compound	case	functional	remark	average first-shell distance around technetium [Å]	d_min(Tc–NN) [Å]	longest bond distance from Tc to its first coordination shell [Å]	displacement Δr of Tc relative to the host lattice site [Å]	net magnetic moment per dopant [Bohr magnetons]	mean NN distance dNN of the replaced atom (undoped host) [Å]
W-site-doped 2H-WS₂ (P63/mmc) with an atomic ratio Tc/(W + Tc) of 4.17% (7.7×10²⁰ cm⁻³)	bulk layered crystal, periodic array of neutral dopants, at the undoped r2SCAN+rVV10 lattice, site symmetry mm2	r2SCAN+rVV10	not checked against measurements; another form is close in energy, and other methods may prefer it	2.393	2.361	2.409	0.13	0.99	2.409